DFT results

According to PBEsol, Al3TiRh4 (#123) has a bulk modulus of 213 GPa.